Calculated properties

The (11-20) surface of Cs2FI [R-3m] (4.8 Å film) was studied in HSE06@PBE, where its ionization energy equals 5.81 eV.